DFT results

Formula & Space group & Case & Functional & Remark & Result \\
\hline
Cs2PtF4Cl2 & I4/mmm & K substituting for Cs, 1 in 8 & r2SCAN & - & substitution energy 0.35 eV \\
Sr2Au2PAs & P-6m2 & - & HISS+SOC & - & calculated energy gap between occupied and unoccupied states 0.182 eV \\
Sr$_{6}$TiMnSn$_{2}$O$_{14}$ & Amm2 & - & HSE06 & - & calculated E$_{gap}$ 2.52 eV \\
Ta$_{5}$Nb$_{5}$C$_{2}$N$_{3}$ & P3m1 & substitutional W on the Ta site (site 1 of 5), W doping level: 20% & HSE06 & - & DOS within ~0.4 eV of E$_{F}$ 0.323 states/eV per atom \\
stishovite (SiO$_{2}$) & P4$_{2}$/mnm & substitutional Cd on the Si site, substituted fraction x = 1/16 & r2SCAN & doubtful & substitution energy 10.93 eV \\
Sc4SeS3 & Cmmm & neutral S-on-Se antisite, 32-atom cell & HSE06 & - & DOS within ~0.4 eV of E$_{F}$ 0.398 states/eV per atom \\
KO$_{3}$I(010) surface & P2$_{1}$/m & 9.6 Å thick film & PBEsol & - & mean distance to the closest neighbouring atom 1.988 Å; height difference between the highest and lowest nuclei in the film 8.563 Å; shortest interatomic distance d$_{min}$ 1.795 Å \\
In$_{2}$Ga$_{2}$BAs$_{5}$ & Cm & neutral interstitial In, 50-atom supercell, referenced to the pure elements & LDA & doubtful: it includes the strain energy of another functional's geometry & defect formation enthalpy ΔH$_{f}$ 1.20 eV \\
Mg$_{2}$Y$_{3}$Au$_{3}$Zn & Amm2 & - & r²SCAN+SOC & doubtful: it includes the strain energy of another functional's geometry & heat of formation -0.79 eV atom⁻¹ \\
ThCr2Si2-type BaRu$_{2}$As$_{2}$(101) surface & - & 11.8 Å thick film & vdW-DF & - & work function φ 3.87 eV \\
Ca$_{3}$Ag$_{2}$Zn & C2/m & substitutional Cd on the Ag site, substituted fraction x = 1/8 & HSE06 & - & substitution energy -0.10 eV \\
VNiSi & P3m1 & Sn substituting for Si (next to 4 Ni and 6 V), 1 in 12 & PBEsol & - & substitution energy 1.29 eV \\
SrCu$_{2}$As$_{2}$(100) surface & P4/nmm & 10.6 Å thick film & optPBE-vdW & doubtful: it includes the strain energy of another functional's geometry & γ$_{surf}$ 0.78 J m⁻² \\
LaPdGa5 & P4/mmm & neutral C interstitial, 28-atom cell, from the pure elements & OFR2 & doubtful: it includes the strain energy of another functional's geometry & defect formation enthalpy ΔH$_{f}$ 1.01 eV \\
Hf4RuRh3 & I4/mmm & (100) surface, 6.8 Å film & PBEsol & - & work function φ 4.23 eV \\
FeGaAl & I4mm & neutral Al-on-Fe antisite, 27-atom cell & PBEsol & doubtful & total magnetic moment per cell 1 Bohr magnetons \\
Hf$_{2}$PdNiSi$_{4}$ & Pm & neutral antisite Ni on the Pd sublattice, 32-atom supercell, referenced to the pure elements & HSE06 & doubtful: it includes the strain energy of another functional's geometry & defect formation enthalpy ΔH$_{f}$ 0.42 eV \\
Mg$_{4}$Sc$_{5}$Al(110) surface & P4/mmm & 5.0 Å thick film & r2SCAN & - & DOS within ~0.2 eV of E$_{F}$ 1.352 states/eV per atom \\
Hf$_{4}$ZnGaN$_{2}$ & P-6m2 & - & r2SCAN & - & DOS within ~0.4 eV of E$_{F}$ 0.290 states/eV per atom \\
Zr$_{3}$N$_{2}$ & R-3c & - & r2SCAN & - & a 5.649 Å; length of lattice vector c 15.72 Å \\
HfVF6 & Fm-3m & Cr substituting for V, 1 in 4 & SOGGA & - & total magnetic moment per cell 13 Bohr magnetons; highest spin moment of any atom 3.663 Bohr magnetons \\
K2GeF6 & Fm-3m & (110) surface, 5.8 Å film & r2SCAN & - & E$_{vac}$ − E$_{CBM}$ 1.56 eV \\
HgZn$_{2}$O$_{3}$ & Fdd2 & substitutional Cd on the Zn site (site 1 of 3), substituted fraction x = 1/8 & PBEsol0 & doubtful: the step to a band edge, which was taken from another method's bands, may not hold here & calculated largest gap near E$_{F}$ 1.311 eV; calculated energy gap between occupied and unoccupied states 1.311 eV \\
ilmenite NiTiO$_{3}$(11-20) surface & R-3 & 5.0 Å thick film & HSE06 & not the ground state & calculated E$_{gap}$ 3.48 eV \\